TS for inward diffusion of O at Ti(0001), O coverage 1.9 atoms/nm², between the most stable subsurface sites at depths of up to 2.15 Å and 2.15–4.3 Å / rev-vdW-DF2 (remark: magnetic, but relaxed without spin) / z(O) − z(top atoms of clean surface) -1.46 angstrom / shortest O–Ti distance 1.95 angstrom / AIM atomic charge q_O -1.36 e
InAs (111)B (clean, 2x2 reconstruction), reaction SiH4(g) → SiH3* + H* (dissociative adsorption) at two atoms of one trimer (bare As and bare As), periodic surface cell, 1.92 nm² / HSE06-D3(BJ)//r²SCAN+rVV10 (remark: not checked against measurements) / adsorption energy prior to reaction, negative for binding -0.43 eV